Computed values

## HfTaVO₆ (P4₂nm), at 300 kelvin
r²SCAN+U results
lattice thermal conductivity κ_L: 8.9 W/m·K
k_L (no isotope scattering): 9.0 W/m·K
polycrystalline lattice thermal conductivity (100 nm grain size): 5.6 W/m·K
lattice thermal diffusivity (D_lat): 3.3 mm²/s
isochoric heat capacity per unit volume: 2.72 MJ/(m³ K)
heat-capacity-weighted phonon–phonon linewidth in per cent of frequency: 2.0

## neodymium vanadate (I4₁/amd), at 300 kelvin
r²SCAN results
κ_ph ∥ a: 8.3 W/m·K
κ_lat (b axis): 8.3 W/m·K
c-axis phonon thermal conductivity k_ph: 11 W/m·K

## AgMgPt2O6 (Cmmm), at 300 K
r²SCAN results
lattice thermal conductivity κ_L: 18 W/m·K
k_L (no isotope scattering): 18 W/m·K
polycrystalline lattice thermal conductivity (100 nm grain size): 10 W/m·K
lattice thermal diffusivity (D_lat): 6.7 mm²/s
isochoric heat capacity per unit volume: 2.69 MJ/(m³ K)
heat-capacity-weighted phonon–phonon linewidth in per cent of frequency: 1.9

## pyrite-type magnesium ditelluride, at 600 kelvin
r²SCAN+rVV10 results
lattice thermal conductivity κ_L: 1.9 W/m·K
k_L (no isotope scattering): 2.0 W/m·K
polycrystalline lattice thermal conductivity (100 nm grain size): 1.6 W/m·K
lattice thermal diffusivity (D_lat): 1.4 mm²/s
isochoric heat capacity per unit volume: 1.41 MJ/(m³ K)
heat-capacity-weighted phonon–phonon linewidth in per cent of frequency: 4.7

## PdGeSe3 (C2/m), at 600 K
r²SCAN+rVV10 results
κ_ph ∥ a: 0.54 W/m·K
κ_lat (b axis): 8.7 W/m·K
c-axis phonon thermal conductivity k_ph: 0.54 W/m·K

## BiAlO₃ (R-3), at 600 kelvin
r²SCAN+rVV10 results
κ_ph ∥ a: 8.3 W/m·K
κ_lat (b axis): 8.3 W/m·K
c-axis phonon thermal conductivity k_ph: 1.7 W/m·K

## Rh2O3(II)-type gallium(III) oxide, at 300 kelvin
r²SCAN results
lattice thermal conductivity κ_L: 9.5 W/m·K
k_L (no isotope scattering): 9.6 W/m·K
polycrystalline lattice thermal conductivity (100 nm grain size): 6.6 W/m·K
lattice thermal diffusivity (D_lat): 2.9 mm²/s
isochoric heat capacity per unit volume: 3.28 MJ/(m³ K)
heat-capacity-weighted phonon–phonon linewidth in per cent of frequency: 2.1
experiment: Ga2O3 (β, C2/m): thermal conductivity = 21 W/(m K)

## In₂Ga₄O₉ (P-3c1), at 600 kelvin
r²SCAN results
lattice thermal conductivity κ_L: 3.7 W/m·K
k_L (no isotope scattering): 3.7 W/m·K
polycrystalline lattice thermal conductivity (100 nm grain size): 3.0 W/m·K
lattice thermal diffusivity (D_lat): 1.0 mm²/s
isochoric heat capacity per unit volume: 3.62 MJ/(m³ K)
heat-capacity-weighted phonon–phonon linewidth in per cent of frequency: 5.2

## PdTiO₄ (Cmmm), at 600 kelvin
r²SCAN results
κ_ph ∥ a: 5.9 W/m·K
κ_lat (b axis): 5.8 W/m·K
c-axis phonon thermal conductivity k_ph: 13 W/m·K

## Cr4GeS8 (F-43m), at 600 K
r²SCAN results
lattice thermal conductivity κ_L: 6.2 W/m·K
k_L (no isotope scattering): 6.2 W/m·K
polycrystalline lattice thermal conductivity (100 nm grain size): 3.7 W/m·K
lattice thermal diffusivity (D_lat): 2.9 mm²/s
isochoric heat capacity per unit volume: 2.17 MJ/(m³ K)
heat-capacity-weighted phonon–phonon linewidth in per cent of frequency: 1.3

## Pt₃CrO₈ (P6₃mc), at 600 kelvin
r²SCAN results
lattice thermal conductivity κ_L: 15 W/m·K
k_L (no isotope scattering): 15 W/m·K
polycrystalline lattice thermal conductivity (100 nm grain size): 8.9 W/m·K
lattice thermal diffusivity (D_lat): 4.7 mm²/s
isochoric heat capacity per unit volume: 3.28 MJ/(m³ K)
heat-capacity-weighted phonon–phonon linewidth in per cent of frequency: 1.1

## Gd2ZnTiO6 (P21/c), at 600 K
r²SCAN results
lattice thermal conductivity κ_L: 2.1 W/m·K
k_L (no isotope scattering): 2.1 W/m·K
polycrystalline lattice thermal conductivity (100 nm grain size): 1.8 W/m·K
lattice thermal diffusivity (D_lat): 0.62 mm²/s
isochoric heat capacity per unit volume: 3.35 MJ/(m³ K)
heat-capacity-weighted phonon–phonon linewidth in per cent of frequency: 7.8

## Cu₂Si₂AsP₃ (C2), at 600 kelvin
r²SCAN results
remark: metallic, and in good metals electrons carry most of the heat; the lattice part leaves out scattering by electrons, so may be too high
lattice thermal conductivity κ_L: 4.9 W/m·K
k_L (no isotope scattering): 4.9 W/m·K
polycrystalline lattice thermal conductivity (100 nm grain size): 3.1 W/m·K
lattice thermal diffusivity (D_lat): 2.3 mm²/s
isochoric heat capacity per unit volume: 2.18 MJ/(m³ K)
heat-capacity-weighted phonon–phonon linewidth in per cent of frequency: 2.5

## δ-GeS2 (I41/acd), at 300 K
r²SCAN+rVV10 results
lattice thermal conductivity κ_L: 1.9 W/m·K
k_L (no isotope scattering): 1.9 W/m·K
polycrystalline lattice thermal conductivity (100 nm grain size): 1.4 W/m·K
lattice thermal diffusivity (D_lat): 1.3 mm²/s
isochoric heat capacity per unit volume: 1.51 MJ/(m³ K)
heat-capacity-weighted phonon–phonon linewidth in per cent of frequency: 0.77

## LuSF (R-3m), at 600 kelvin
r²SCAN results
κ_ph ∥ a: 2.7 W/m·K
κ_lat (b axis): 2.7 W/m·K
c-axis phonon thermal conductivity k_ph: 2.8 W/m·K

## SrPdWO₆ (P312), at 300 kelvin
r²SCAN results
κ_ph ∥ a: 5.4 W/m·K
κ_lat (b axis): 5.4 W/m·K
c-axis phonon thermal conductivity k_ph: 3.0 W/m·K

## TmPtSb (F-43m), at 600 kelvin
r²SCAN results
lattice thermal conductivity κ_L: 3.4 W/m·K
k_L (no isotope scattering): 3.4 W/m·K
polycrystalline lattice thermal conductivity (100 nm grain size): 2.6 W/m·K
lattice thermal diffusivity (D_lat): 1.9 mm²/s
isochoric heat capacity per unit volume: 1.79 MJ/(m³ K)
heat-capacity-weighted phonon–phonon linewidth in per cent of frequency: 1.7

## Cs₄Mn₂PdF₁₂ (I4₁/amd), at 300 kelvin
r²SCAN+U results
κ_ph ∥ a: 0.79 W/m·K
κ_lat (b axis): 0.79 W/m·K
c-axis phonon thermal conductivity k_ph: 0.57 W/m·K

## CdGeAsP (I2₁2₁2₁), at 600 kelvin
r²SCAN results
κ_ph ∥ a: 3.7 W/m·K
κ_lat (b axis): 3.8 W/m·K
c-axis phonon thermal conductivity k_ph: 3.5 W/m·K

## LiInW2O8 (C2/c), at 300 K
r²SCAN results
lattice thermal conductivity κ_L: 3.8 W/m·K
k_L (no isotope scattering): 3.8 W/m·K
polycrystalline lattice thermal conductivity (100 nm grain size): 2.9 W/m·K
lattice thermal diffusivity (D_lat): 1.4 mm²/s
isochoric heat capacity per unit volume: 2.65 MJ/(m³ K)
heat-capacity-weighted phonon–phonon linewidth in per cent of frequency: 2.4

## Na₂PdS₂ (Cmc2₁), at 300 kelvin
r²SCAN results
lattice thermal conductivity κ_L: 2.5 W/m·K
k_L (no isotope scattering): 2.6 W/m·K
polycrystalline lattice thermal conductivity (100 nm grain size): 2.1 W/m·K
lattice thermal diffusivity (D_lat): 1.3 mm²/s
isochoric heat capacity per unit volume: 1.93 MJ/(m³ K)
heat-capacity-weighted phonon–phonon linewidth in per cent of frequency: 3.4

## calcite-type VBO3 (R-3c), at 300 K
r²SCAN+U results
lattice thermal conductivity κ_L: 32 W/m·K
k_L (no isotope scattering): 32 W/m·K
polycrystalline lattice thermal conductivity (100 nm grain size): 21 W/m·K
lattice thermal diffusivity (D_lat): 11 mm²/s
isochoric heat capacity per unit volume: 2.80 MJ/(m³ K)
heat-capacity-weighted phonon–phonon linewidth in per cent of frequency: 0.57

## AlCr₂VO₆ (R3), at 600 kelvin
r²SCAN+U results
κ_ph ∥ a: 10 W/m·K
κ_lat (b axis): 10 W/m·K
c-axis phonon thermal conductivity k_ph: 12 W/m·K

## FePS (P21/c), at 300 K
r²SCAN results
κ_ph ∥ a: 62 W/m·K
κ_lat (b axis): 64 W/m·K
c-axis phonon thermal conductivity k_ph: 66 W/m·K